First-principles data

Within GGA-PBEsol, trigonal As2 Au2 Eu1 Sr1 in P-3m1 is found to have an average DOS within approximately ±0.4 eV of the Fermi level of 0.851 states/eV per atom, a spin polarisation of the electronic states near the Fermi level of 68.69 % and a largest local spin magnetic moment μ_spin of 6.563 μ_B.

Within GGA-PBEsol, Nb2S3Te in P3m1 (remark: doubtful) is found to have an average DOS within approximately ±0.4 eV of the Fermi level of 0.748 states/eV per atom.

Within r2SCAN+rVV10, tetragonal Ga1 Ge1 Ni6 in P4/mmm ((2,2) superlattice) (remark: doubtful) is found to have an average DOS within approximately ±0.4 eV of the Fermi level of 0.767 states/eV per atom.

Within r²SCAN, hexagonal Au1 Sn1 Y1 in P63mc (remark: doubtful) is found to have an average DOS within approximately ±0.4 eV of the Fermi level of 0.135 states/eV per atom.

Within r²SCAN, monoclinic S8 Sn2 W1 Zr1 in C2/m is found to have an average DOS within approximately ±0.4 eV of the Fermi level of 0.357 states/eV per atom.

monoclinic C1 N3 Zr4 in C2/m was studied in GGA-PBE, where its average DOS within approximately ±0.4 eV of the Fermi level equals 0.295 states/eV per atom.

Within GGA-PBE, tetragonal Pr1 Sb1 Te1 in P4/nmm is found to have an average DOS within approximately ±0.4 eV of the Fermi level of 2.645 states/eV per atom, a spin polarisation of the electronic states near the Fermi level of 90.77 % and a largest local spin magnetic moment μ_spin of 1.976 μ_B.

hexagonal In1 Se2 Ta1 in P-6m2 was studied in revPBE, where its average DOS within approximately ±0.4 eV of the Fermi level equals 0.465 states/eV per atom.

Within r²SCAN, hexagonal ordered TaMo0.5W0.5N2 in P-6m2 ((1,1) superlattice) is found to have an average DOS within approximately ±0.4 eV of the Fermi level of 0.413 states/eV per atom.

6R-tantalum disulphide in R3m was studied in r²SCAN, where its average DOS within approximately ±0.4 eV of the Fermi level equals 0.494 states/eV per atom.

Within GGA-PBEsol, tetragonal Co1 Ge2 Ni1 Si2 in P4/mmm ((2,2) superlattice) is found to have an average DOS within approximately ±0.4 eV of the Fermi level of 0.274 states/eV per atom.

Within GGA-PBEsol, monoclinic Al1 As2 B1 Ga2 N2 in Pm ((1,1) superlattice) is found to have an average DOS within approximately ±0.4 eV of the Fermi level of 0.102 states/eV per atom.

Within vdW-DF-cx, beta-CuPd ((1,1) superlattice) (remark: doubtful) is found to have an average DOS within approximately ±0.4 eV of the Fermi level of 0.611 states/eV per atom.

Within GGA-PBE, orthorhombic Gd1 Ge2 La1 Sn2 in Pmm2 ((2,2) superlattice) (remark: doubtful) is found to have an average DOS within approximately ±0.4 eV of the Fermi level of 0.880 states/eV per atom and a spin polarisation of the electronic states near the Fermi level of -46.54 %.

Within rSCAN, LuScPBi in P2/m (1 + 1 superlattice) is found to have an average DOS within approximately ±0.4 eV of the Fermi level of 0.368 states/eV per atom.

trigonal S2 Se1 Sn1 Te1 Zr1 in P3m1 ((1,1) superlattice) was studied in PBE+D3(BJ), where its average DOS within approximately ±0.4 eV of the Fermi level equals 0.155 states/eV per atom.